Computed values

| Crystal | Symmetry | System | Functional | Remark | Mean transverse strain [%] |
|---|---|---|---|---|---|
| Co3NiSi4 | R3 | -1.2% axial strain in the [0001] direction | LDA | - | 0.344 |
| CuAu-I ordered In0.5Ga0.5As | - | -1.5% axial strain in the [110] direction | PBE | - | 0.510 |
| TiAs | P63/mmc | -0.5% axial strain in the [1-100] direction | PBE | - | 0.145 |
| MoFeCo2P2 | P-62m | +2% axial strain in the [0001] direction | PBE | - | -0.536 |
| ScAlO3 | R32 | +1.2% uniaxial strain along [0001] | PBE | - | -0.272 |
| Th2Co17 | R-3m | -3% uniaxial strain along [11-20] | PBEsol | - | 1.046 |
| SrCaVO4 | I4mm | -0.8% axial strain in the [001] direction | PBEsol | - | 0.210 |
| rhombohedral BaTiO3 | R3m | -1.5% axial strain in the [0001] direction | PBEsol | - | 0.193 |
| MgCdZn8O10 | P3m1 | +2% uniaxial strain along [1-100] | PBEsol | - | -0.736 |
| ZrTa6C7 | R-3m | +2% axial strain in the [0001] direction | PBEsol | - | -0.505 |
| ordered Mo0.25W0.75Te2 | Pm | -3.6% axial strain in the [100] direction | PBE+D3(BJ) | doubtful: the cells may differ in a second way, such as a distortion that only some of them made, so their differences needn't come from the stated change | 1.542 |
| ordered Ge0.625Si0.375 | P3m1 | +0.8% axial strain in the [1-100] direction | PBEsol | - | -0.156 |
| Ta6AsP5 | P-62m | +2% axial strain in the [0001] direction | PBEsol | - | -0.762 |
| Cu2S | P43212 | -1% uniaxial strain along [110] | r2SCAN | - | 0.413 |
| Hf3ZrO8 | I-42m | -1% uniaxial strain along [001] | PBEsol | - | 0.113 |
| LiTaF3 | P63/mmc | -1.6% uniaxial strain along [1-100] | PBEsol | - | 0.724 |
| wurtzite GaP | P63mc | +0.8% axial strain in the [11-20] direction | PBEsol | - | -0.174 |
| InGaN2 | R3m | -1% uniaxial strain along [0001] | PBEsol | - | 0.249 |
| PbFCl | P63/mmc | -0.5% axial strain in the [0001] direction | PBE | - | 0.085 |
| Ga6AlP7 | R3m | +1% axial strain in the [11-20] direction | PBE | - | -0.221 |
| Ga7P4As2Sb | R3m | +1.5% axial strain in the [0001] direction | PBE | - | -0.256 |
| Cu2MnGaSe4 | I-4 | +0.5% axial strain in the [001] direction | PBEsol | - | -0.210 |
| MgZnSSe | P3m1 | +1.6% uniaxial strain along [0001] | PBEsol | - | -0.444 |
| CuHfN2 | P3m1 | -1.5% axial strain in the [0001] direction | PBE | - | 0.352 |
| NiCu2Zn | P4/mmm | +1.5% axial strain in the [001] direction | PBE | - | -0.533 |
| tetragonal MoO2 | - | +3.6% axial strain in the [001] direction | PBE | - | -1.235 |
| Sr5Bi3 | P63/mcm | +0.75% uniaxial strain along [11-20] | PBEsol | - | -0.178 |
| Ru7Co | P4/mmm | +1.6% axial strain in the [001] direction | PBEsol | - | -0.474 |
| Y3Ni6Si2 | Im-3m | -1.2% axial strain in the [111] direction | PBE | doubtful | 0.241 |
| CuPt-ordered Ga0.5Al0.5As | R3m | -3% axial strain in the [0001] direction | PBE | - | 0.618 |
| V2CN | P-3m1 | +1% axial strain in the [0001] direction | PBEsol | - | -0.276 |
| B20 CoSi | P213 | -4.5% axial strain in the [110] direction | PBEsol | doubtful | 1.368 |